DFT results

- CdMgS2 in P3m1, (11-20) surface, 8.2 Å film: LDA EA 4.26 eV
- C1 Ge1 Si2 in No. 8, (010) facet, 6.9 Å film: PET-OMAD-S (machine-learned potential) surface energy per unit area 1.25 J/m²
- Hf1 O4 Zr1 in No. 59, (100) facet, 5.4 Å film: PBE ionization potential (IP) 4.86 eV
- S1 Te1 W1 in No. 160, atomically thin sheet, 1 layer: PBE+D3(BJ) cleavage energy 0.67 J/m²